r²SCAN+U gives monoclinic Mn$_7$Sr$_7$O$_{20}$ (P2/m, No. 10) a mean Bader charge (Sr) of 1.62 e, a mean Bader charge (Mn) of 1.94 e and a mean Bader charge (O) of -1.24 e. r²SCAN predicts that tetragonal Au$_4$Mg$_2$LaCa (P4/mmm, No. 123) has a mean Bader charge (Ca) of 1.40 e, a mean Bader charge (La) of 1.56 e, a mean Bader charge (Mg) of 1.49 e and a mean Bader charge (Au) of -1.48 e. r²SCAN gives Li2AgNpO6 (C2/m) (remark: Its Ag is formally divalent, but has no moment here. Opposed spins weren't tried, and may lie lower and have a far wider gap, so this state and its values may be false) a mean Bader charge (Li) of 0.91 e, a mean Bader charge (Ag) of 1.23 e, a mean Bader charge (Np) of 2.96 e and a mean Bader charge (O) of -1.00 e. r²SCAN gives monoclinic Ca$_2$O$_2$Cl$_3$ (C2/m, No. 12) a mean Bader charge (Ca) of 1.61 e, a mean Bader charge (O) of -0.40 e and a mean Bader charge (Cl) of -0.81 e.